Simulation summary

amorphous As47Se53 by a learned potential → density 4.272 g/cm³, number density 33.38 atoms/nm³, mean coordination 2.48
amorphous As0.48Sb0.115Se0.405 by a learned potential → density 4.588 g/cm³, number density 33.71 atoms/nm³, mean coordination 2.629
amorphous Zn66Si26W8 oxide by r2SCAN with HSE06's shift (remark: a learned potential made the glass) → refractive index at 633 nm 1.798
amorphous Si52Y28B20 oxynitride with 48% N by r2SCAN meta-GGA (remark: a learned potential made the glass) → static dielectric constant 9.97
amorphous Si59N36C5 at 2.618 g/cm³ by r2SCAN+rVV10 (remark: a learned potential made the glass) → Young's modulus 173 GPa, mean coordination 3.63, mean bond length 1.965 Å, formation energy -0.484 eV/atom, pressure -4.0 GPa
amorphous Hf62Si19Mg13Al6 oxide by r2SCAN+rVV10 (remark: a learned potential made the glass) → density 7.254 g/cm³, Young's modulus 128 GPa, mean coordination of the cations 5.64, mean bond length 2.015 Å, formation energy -3.46 eV/atom
amorphous Ta0.5Sr0.27Hf0.18Si0.05O1.98 by r2SCAN+rVV10 (remark: a learned potential made the glass) → density 7.133 g/cm³, Young's modulus 87.2 GPa, mean coordination of the cations 6.21, mean bond length 2.189 Å, formation energy -3.27 eV/atom
amorphous Al0.3Zn0.29In0.24Si0.17O1.44 by r2SCAN+rVV10 (remark: a learned potential made the glass) → density 4.514 g/cm³, Young's modulus 98.8 GPa, mean coordination of the cations 4.54, mean bond length 1.923 Å, formation energy -2.40 eV/atom
amorphous Si72Ta28 oxynitride with 10% N by r2SCAN meta-GGA (remark: a learned potential made the glass) → formation energy -2.694 eV/atom
amorphous Ge8Se72Te20 by r2SCAN with HSE06's shift (remark: a learned potential made the glass) → refractive index at 1550 nm 3.053
amorphous Ga0.115As0.24Se0.645 by r2SCAN+D3 (remark: a learned potential made the glass) → formation energy -0.172 eV/atom
amorphous Hf91Mg9 oxide by r2SCAN+rVV10 (remark: a learned potential made the glass) → density 9.156 g/cm³, Young's modulus 150 GPa, mean coordination of the cations 6.30, mean bond length 2.098 Å, formation energy -3.68 eV/atom
amorphous Si74Ta26 oxide by a learned potential → density 3.433 g/cm³, number density 63.49 atoms/nm³, mean coordination of the cations 4.291
amorphous Hf52Al39Zr9 oxide by r2SCAN with HSE06's shift (remark: a learned potential made the glass) → theoretical Tauc gap 5.55 eV, refractive index at 633 nm 1.977
amorphous Sn0.79Al0.13Ge0.08O1.935 by r2SCAN meta-GGA (remark: a learned potential made the glass) → static dielectric constant 13.4
amorphous Ge0.18Si0.3Te0.36Se0.16 by r2SCAN with HSE06's shift (remark: a learned potential made the glass; this method failed a lab check: Tauc gap, between like materials) → theoretical Tauc gap 1.09 eV
amorphous Al0.53B0.35Ti0.12O1.56 by r2SCAN with HSE06's shift (remark: a learned potential made the glass) → theoretical Tauc gap 4.14 eV, refractive index at 633 nm 1.711
amorphous SiMgOxNy (Si:Mg = 78:22, O:N = 57:43) by r2SCAN+rVV10 (remark: a learned potential made the glass) → density 2.845 g/cm³, Young's modulus 147 GPa, mean coordination of the cations 4.12, mean bond length 1.781 Å, formation energy -2.09 eV/atom
amorphous Ti71Si29 oxide by r2SCAN+rVV10 (remark: a learned potential made the glass) → density 3.365 g/cm³, Young's modulus 90.4 GPa, mean coordination of the cations 4.96, mean bond length 1.848 Å, formation energy -3.17 eV/atom
amorphous Ni0.5Mo0.32W0.18 by r2SCAN meta-GGA (remark: a learned potential made the glass) → density 11.66 g/cm³, mean coordination 12.4, mean bond length 2.666 Å, formation energy 0.181 eV/atom
amorphous SiCaZrOxNy (Si:Ca:Zr = 65:26:9, O:N = 56:44) by r2SCAN meta-GGA (remark: a learned potential made the glass) → static dielectric constant 9.75
amorphous HfAlOxNy (Hf:Al = 57:43, O:N = 75:25) by r2SCAN with HSE06's shift (remark: a learned potential made the glass) → theoretical Tauc gap 3.97 eV, refractive index at 633 nm 2.097
amorphous Al64Si26Mg10 oxide by r2SCAN+rVV10 (remark: a learned potential made the glass) → density 2.920 g/cm³, Young's modulus 121 GPa, mean coordination of the cations 4.46, mean bond length 1.790 Å, formation energy -3.12 eV/atom
amorphous In0.45Sn0.32Zn0.23O1.55 by r2SCAN with HSE06's shift (remark: a learned potential made the glass) → refractive index at 633 nm 2.128